r²SCAN+rVV10 gives Pb3Zn2S2Se3 (R3m) an electron effective mass m* of 0.21 m_e. PBEsol gives PtPd (Pmmn) (remark: without LO-TO splitting) a highest Γ-point phonon frequency of 216 cm-1. r²SCAN+D3(BJ)-ATM gives Sc4SbTe4 (C2/m) (-3% uniaxial strain along [001], other dimensions held) a density of states within about 0.2 eV of the Fermi energy of 0.319 states/eV per atom, a strain energy Es of 6.788 meV/atom and a uniaxial stress (tension positive) of -2.753 GPa. LDA gives Sn3SeS5 (R3) a theoretical lowest direct band-gap energy E_dir of 1.222 eV. WC predicts that niobium diboride (NbB2) (P6_3/mmc) has a density of states within about 0.4 eV of the Fermi energy of 0.131 states/eV per atom. LDA gives InAl4N2P3 (R3m) (remark: without LO-TO splitting) a highest Γ-point phonon frequency of 713 cm-1. LDA gives KNa2POS3 (Cm) a formation energy from the elements of -1.39 eV per atom. r²SCAN+D3(BJ) gives Sr2PdPt (R3m) a density of states within about 0.2 eV of the Fermi energy of 0.660 states/eV per atom and an average Fermi velocity of 2.338 10⁵ m/s. optPBE-vdW predicts that A15 V3Ga (Pm-3n) (+3% biaxial strain in the (001) plane) has a lowest Γ-point phonon frequency excluding acoustic modes (imaginary reported as negative) of 63.83 cm-1. r2SCAN predicts that CoPt2Al4 (R-3m) has a length of lattice vector a of 4.169 Å, a unit-cell parameter c of 20.31 Å, a density of 9.075 g/cm3, an avg. NN distance rNN of 2.532 Å, a shortest Co–neighbor distance in the first coordination shell of 2.570 Å and a maximum distance from Co to its first-shell neighbors of 2.918 Å. HSE06+D3(BJ) gives Sn4S6TeSe (Cm) (remark: doubtful) a theoretical band gap of 0.23 eV. r²SCAN+rVV10 gives ZnNi2In (P6_3/mmc) a formation energy from the elements of -0.17 eV per atom.